Calculated properties

Within GGA-PBEsol, the band of the C-C stretch of CH3 bonded to C (mixed with the N-C stretch of CH2 bonded to C and N; the lower in wavenumber of 2 such; one mode per cell) at the reacting site before the step O-H* + (O)2Hf(NEtMe)2* → (O)3Hf(NEtMe)* + HNEtMe (earlier: Hf(NEtMe)4 binds at O-H and loses NEtMe as HNEtMe, then the grafted group loses NEtMe as HNEtMe to another O-H) on a-SiO2 with 4.1 surface OH sites per nm² (1.5 nm² cell) (remark: not checked against measurements; one small patch, and a learned potential made the glass; rough, from few k-points) is found to have an IR intensity per cell summed over both in-plane directions of 96 km/mol.